Calculated properties

* Sc2GeC (R3m): MACE-MPA-0 (machine-learned potential) mean atomic volume 16.6 Å³/atom
* CdNb₂C (P6₃/mmc): rSCAN electronic DOS in a window of about ±0.2 eV centered on the Fermi energy 0.396 states/eV per atom
* Ir₆CoFe₂ (P-31m): DFT (PBEsol) mean atomic volume 13.1 Å³/atom
* NaLi3S2 (P-4m2): r2SCAN meta-GGA theoretical smallest direct gap 3.950 eV
* AlWMo₂ (P4/mmm): DFT-LDA compression modulus 241 GPa
* TaW (Cmme): DFT (PBEsol) mean atomic volume 16.5 Å³/atom
* ZnCdSn3O8 (Cm): DFT (PBEsol) m_e* 0.22 mₑ
* Ti3ReNi2 (P4/mmm), -3% uniaxial strain along [100]: r2SCAN meta-GGA (remark: doubtful) strain energy 7.908 meV per atom
* WTiSe3Te (P3m1): rev-vdW-DF2 electronic DOS in a window of about ±0.4 eV centered on the Fermi energy 0.417 states/eV per atom
* HfSeH2 (R3m), -2.25% biaxial strain in the (0001) plane, other dimensions held: rev-vdW-DF2 (remark: doubtful: the gap is so narrow that the bands may be crossed or inverted) theoretical E_gap 0.11 eV
* MoVN₂ (P312): HSE06 hybrid DFT electronic DOS in a window of about ±0.4 eV centered on the Fermi energy 0.356 states/eV per atom
* ordered Zr₀.₅Ti₁.₅Mo₃Cr (R3m): MACE-MPA-0 (machine-learned potential) (remark: without LO-TO splitting) highest Γ-point phonon frequency 250 cm^-1